Compound & Space group & Case & Method & Remark & Result \\
\hline
CdGdPtGe$_{2}$ & I$\bar{4}$m2 & - & SevenNet-l3i5 (machine-learned potential) & - & shear modulus (Hill average) 16.16 GPa; Young's modulus (Hill average) 45.92 GPa; elastic constant C11 105.9 GPa; elastic constant C12 87.40 GPa; elastic constant C13 86.22 GPa; elastic constant C33 141.6 GPa \\
In$_{7}$As$_{2}$Sb$_{5}$ & R3m & uniaxially strained by -0.75% along [11$\bar{2}$0] & r²SCAN & without LO-TO splitting & highest zone-center phonon 208 cm-1 \\